{"formula": "VMo5Ge2 (vanadium molybdenum germanide)", "sg": "P-4m2, no. 115", "case": "neutral O interstitial (O_i), supercell size: 32 atoms, reference: pure elements", "xc": "DFT-r2SCAN", "formation energy E_f [eV]": 0.83}
{"formula": "intermetallic BaZnIn6", "sg": "P4/mmm, no. 123", "case": "neutral H interstitial (H_i), supercell size: 32 atoms, reference: pure elements", "xc": "DFT-HSE06", "remark": "doubtful: it includes the strain energy of another functional's geometry", "formation energy E_f [eV]": 0.63}